Calculated properties

HSEsol run on KIF2 in No. 194, (10-10) in-plane biaxial strain of +3%, no out-of-plane cell relaxation (remark: without LO-TO splitting) finished: ω_max(Γ) = 477 cm⁻¹
SevenNet-0 (machine-learned potential) run on Ba3Hf2PbO9 (barium hafnium lead oxide) in No. 164 (remark: without LO-TO splitting) finished: ω_max(Γ) = 730 cm⁻¹
GGA-PBEsol run on CaAgCuSi2 in I-4m2, at 3 GPa (remark: without LO-TO splitting) finished: ω_max(Γ) = 462 cm⁻¹
PET-OMat-S (machine-learned potential) run on Nb2PtAl3 in P63/mmc (remark: without LO-TO splitting) finished: ω_max(Γ) = 516 cm⁻¹
HSE06 hybrid DFT run on NiAg7 intermetallic in No. 225 (remark: without LO-TO splitting) finished: ω_max(Γ) = 182 cm⁻¹
PET-OMat-S (machine-learned potential) run on Al2NP in No. 156, +0.8% biaxial strain parallel to (11-20) (remark: without LO-TO splitting) finished: ω_max(Γ) = 618 cm⁻¹
HSEsol run on Na2CuNbS4 (sodium copper niobium sulfide) in No. 121 (remark: without LO-TO splitting) finished: ω_max(Γ) = 428 cm⁻¹
GGA-PBEsol run on Y3Sc2Ga2N7 (yttrium scandium gallium nitride) in No. 139 (remark: without LO-TO splitting) finished: ω_max(Γ) = 731 cm⁻¹
PET-OMAD-S (machine-learned potential) run on Pt5Al intermetallic in No. 123 (remark: without LO-TO splitting) finished: ω_max(Γ) = 354 cm⁻¹
r2SCAN meta-GGA run on V4In3 intermetallic in No. 191, cell parameters taken from Ti4In3 (remark: doubtful; without LO-TO splitting) finished: ω_max(Γ) = 352 cm⁻¹
r2SCAN meta-GGA run on Ga6PAs5 in C222 (remark: without LO-TO splitting) finished: ω_max(Γ) = 350 cm⁻¹
GGA-PBEsol run on In2GaAl2N5 (indium gallium aluminum nitride) in No. 160, uniaxially strained by -1% along [1-100] (remark: without LO-TO splitting) finished: ω_max(Γ) = 814 cm⁻¹